{"compound": "Cd11TiC12N24", "space_group": "C2/m, monoclinic", "method": "B3LYP", "volume [Å³ per atom]": 13.6}
{"compound": "Zn3Ni2Zr", "space_group": "P6/mmm, hexagonal", "method": "DFT (r2SCAN)", "volume [Å³ per atom]": 14.0}